LuScO₂I₂ [P4mm, tetragonal] by SevenNet-l3i5+D3(BJ) (machine-learned potential) -> minimum optical phonon frequency ω_min at the Γ point (imaginary modes negative) 18.26 cm⁻¹
Mg₂Zn₂SSe₃ [P3m1, trigonal], +1% equibiaxial strain in (0001) by DFT-PBEsol -> minimum optical phonon frequency ω_min at the Γ point (imaginary modes negative) 39.55 cm⁻¹, mean high-frequency relative permittivity 5.718, directionally averaged long-wavelength refractive index 2.391
Sb₂POF [P4/nmm, tetragonal] by SevenNet-0 (machine-learned potential) -> minimum optical phonon frequency ω_min at the Γ point (imaginary modes negative) -87.85 cm⁻¹
Cd4Mg2S5Te [P3m1] by PET-MAD-S 1.6+D3(BJ) (machine-learned potential) -> minimum optical phonon frequency ω_min at the Γ point (imaginary modes negative) 25.89 cm⁻¹
ZrMoN₂ [P-6m2, hexagonal] by PET-OMat-S (machine-learned potential) -> minimum optical phonon frequency ω_min at the Γ point (imaginary modes negative) 147.4 cm⁻¹
MgZnO₂ [P3m1, trigonal] by DFT-PBEsol -> minimum optical phonon frequency ω_min at the Γ point (imaginary modes negative) 130.8 cm⁻¹, mean high-frequency relative permittivity 3.804
AlBSb₂, isolated sheet by DFT-r2SCAN -> minimum optical phonon frequency ω_min at the Γ point (imaginary modes negative) -105.0 cm⁻¹
CsKBrI [P4mm, tetragonal], (100) in-plane biaxial strain of +2%, no out-of-plane cell relaxation by DFT-PBEsol -> minimum optical phonon frequency ω_min at the Γ point (imaginary modes negative) 24.84 cm⁻¹, mean high-frequency relative permittivity 2.658, directionally averaged long-wavelength refractive index 1.630
LiRu3Si2 [P6/mmm] by PET-OMat-S (machine-learned potential) -> minimum optical phonon frequency ω_min at the Γ point (imaginary modes negative) -113.1 cm⁻¹
NiClI, isolated sheet by WC -> minimum optical phonon frequency ω_min at the Γ point (imaginary modes negative) 111.8 cm⁻¹
wurtzite InN [P63mc], +2% biaxial strain in the (0001) plane by PBE+D3 -> minimum optical phonon frequency ω_min at the Γ point (imaginary modes negative) 76.87 cm⁻¹
CuNbO₃ [R-3, rhombohedral] by SevenNet-0 (machine-learned potential) -> minimum optical phonon frequency ω_min at the Γ point (imaginary modes negative) 73.08 cm⁻¹
MgAl2 [Fd-3m], +1.5% biaxial strain in the (001) plane by DFT-PBEsol -> minimum optical phonon frequency ω_min at the Γ point (imaginary modes negative) 107.4 cm⁻¹
In₅BN₆ [P31m, trigonal] by GFN1-xTB (tight binding) -> minimum optical phonon frequency ω_min at the Γ point (imaginary modes negative) 80.75 cm⁻¹
Mg₃CdS₄ [P-43m, cubic], -1.5% equibiaxial strain in (111) by DFT-PBEsol -> minimum optical phonon frequency ω_min at the Γ point (imaginary modes negative) 76.15 cm⁻¹, mean high-frequency relative permittivity 4.572, directionally averaged long-wavelength refractive index 2.138, optical birefringence (extraordinary minus ordinary) 0.011
NbC2 [P6/mmm], on the lattice of NbB2 by PET-OMAD-S (machine-learned potential) -> minimum optical phonon frequency ω_min at the Γ point (imaginary modes negative) -524.9 cm⁻¹
HfPtS₄ [P2/m, monoclinic], uniaxial strain ∥ [001]: -3% by PBE+D3(BJ) -> minimum optical phonon frequency ω_min at the Γ point (imaginary modes negative) -83.10 cm⁻¹
GaSe, isolated sheet, biaxial in-plane strain ε = +2.25% by DFT-PBEsol -> minimum optical phonon frequency ω_min at the Γ point (imaginary modes negative) 55.02 cm⁻¹
B2Te5 [I4/m] by DFT-PBE -> minimum optical phonon frequency ω_min at the Γ point (imaginary modes negative) 77.76 cm⁻¹
half-Heusler ScNiBi [F-43m, cubic] by DFT-PBE -> minimum optical phonon frequency ω_min at the Γ point (imaginary modes negative) 172.0 cm⁻¹
BeCd₄Zn₃Te₈ [Pm, monoclinic] by PET-MAD-S 1.6 (machine-learned potential) -> minimum optical phonon frequency ω_min at the Γ point (imaginary modes negative) 23.93 cm⁻¹
wurtzite HgS [P63mc] by DFT-PBE -> minimum optical phonon frequency ω_min at the Γ point (imaginary modes negative) 24.55 cm⁻¹
Na₂O [Pn-3m, cubic], using the Ag₂O cell parameters by DFT-r2SCAN -> minimum optical phonon frequency ω_min at the Γ point (imaginary modes negative) -132.3 cm⁻¹
Pb₂TiSnO₆ [P4/mmm, tetragonal] by SevenNet-0 (machine-learned potential) -> minimum optical phonon frequency ω_min at the Γ point (imaginary modes negative) -208.2 cm⁻¹
NbTaO₄ [Cmmm, orthorhombic] by PET-OMat-S (machine-learned potential) -> minimum optical phonon frequency ω_min at the Γ point (imaginary modes negative) 97.51 cm⁻¹
Ag2PbAsI [P3m1], -1.5% biaxial strain in the (0001) plane by DFT-PBEsol -> minimum optical phonon frequency ω_min at the Γ point (imaginary modes negative) 35.33 cm⁻¹
Sn₃SiS₂Se₆ [P-3m1, trigonal] by PET-OMAD-S+D3(BJ) (machine-learned potential) -> minimum optical phonon frequency ω_min at the Γ point (imaginary modes negative) 22.16 cm⁻¹
As₂Se₃ [C2/m, monoclinic] by vdW-DF-cx -> minimum optical phonon frequency ω_min at the Γ point (imaginary modes negative) 57.01 cm⁻¹
In₅P₂As₃ [R3m, rhombohedral] by PET-OMAD-S (machine-learned potential) -> minimum optical phonon frequency ω_min at the Γ point (imaginary modes negative) 32.01 cm⁻¹
In₃GaAs₄ [R3m, rhombohedral] by DFT-r2SCAN -> minimum optical phonon frequency ω_min at the Γ point (imaginary modes negative) 37.72 cm⁻¹
ScTaCd₂As₂ [F222, orthorhombic] by PET-OMAD-S (machine-learned potential) -> minimum optical phonon frequency ω_min at the Γ point (imaginary modes negative) 47.29 cm⁻¹
ZnZrH₆ [R-3m, rhombohedral] by PET-OMAD-S (machine-learned potential) -> minimum optical phonon frequency ω_min at the Γ point (imaginary modes negative) -107.0 cm⁻¹